DFT results

compound; space group; method; result
TiCu3P2; P-3m1, trigonal; r2SCAN+rVV10; "D_calc 6.37 g/cm3; E_compound − E_competing phases 200 meV atom⁻¹; E_coh per atom 4.37 eV atom⁻¹; electronic DOS g(E_F) 0.13 per eV per atom"
V6SnSb; Pm-3, cubic; r2SCAN meta-GGA; "D_calc 7.61 g/cm3; E_compound − E_competing phases 16 meV atom⁻¹; E_coh per atom 4.43 eV atom⁻¹; electronic DOS g(E_F) 0.87 per eV per atom"
NbMoO2Br4; C2/c; r2SCAN+U+rVV10; D_calc 4.23 g/cm3
Sr2Zn2SiN4; Ccce, orthorhombic; r2SCAN meta-GGA; "D_calc 5.43 g/cm3; E_compound − E_competing phases 82 meV atom⁻¹; E_coh per atom 4.15 eV atom⁻¹"
TlTe2; R-3m; r2SCAN meta-GGA; "D_calc 7.04 g/cm3; E_compound − E_competing phases 76 meV atom⁻¹; E_coh per atom 2.33 eV atom⁻¹; electronic DOS g(E_F) 0.07 per eV per atom"
BaGe2O4; P-1, triclinic; r2SCAN meta-GGA; "D_calc 4.42 g/cm3; E_compound − E_competing phases 54 meV atom⁻¹; E_coh per atom 5.16 eV atom⁻¹"
K2PtCl6-type Rb2ZrI6; -; r2SCAN+rVV10; "D_calc 4.48 g/cm3; E_compound − E_competing phases 9 meV atom⁻¹; E_coh per atom 3.21 eV atom⁻¹"
Si2Se3; P-1; r2SCAN+rVV10; "D_calc 3.39 g/cm3; E_compound − E_competing phases 11 meV atom⁻¹; E_coh per atom 3.99 eV atom⁻¹"
CaSn8; R-3m, rhombohedral; r2SCAN meta-GGA; "D_calc 5.34 g/cm3; E_compound − E_competing phases 39 meV atom⁻¹; E_coh per atom 3.27 eV atom⁻¹; electronic DOS g(E_F) 0.03 per eV per atom"
BaCl2F7; P1, triclinic; r2SCAN meta-GGA; "D_calc 3.39 g/cm3; E_coh per atom 2.80 eV atom⁻¹"
Ba2RuTaO6; Fm-3m, cubic; r2SCAN meta-GGA; "D_calc 8.14 g/cm3; E_compound − E_competing phases 18 meV atom⁻¹; E_coh per atom 6.28 eV atom⁻¹"
TiTcO4; P1, triclinic; r2SCAN+U; "D_calc 5.90 g/cm3; E_compound − E_competing phases 146 meV atom⁻¹"
WC-type TaAs; -; DFT (PBEsol); "D_calc 12.50 g/cm3; E_compound − E_competing phases -58 meV atom⁻¹; electronic DOS g(E_F) 0.14 per eV per atom"
Mg2MnRuN4; C222_1, orthorhombic; r2SCAN meta-GGA; "D_calc 5.76 g/cm3; E_coh per atom 4.57 eV atom⁻¹; electronic DOS g(E_F) 0.091 per eV per atom"
Ni2AlZr2N5; P1; r2SCAN meta-GGA; "D_calc 6.01 g/cm3; E_compound − E_competing phases 140 meV atom⁻¹; E_coh per atom 5.85 eV atom⁻¹"
Ag2IrWO6; P2/m, monoclinic; r2SCAN meta-GGA; "D_calc 8.27 g/cm3; E_compound − E_competing phases 62 meV atom⁻¹; E_coh per atom 5.00 eV atom⁻¹; electronic DOS g(E_F) 0.17 per eV per atom"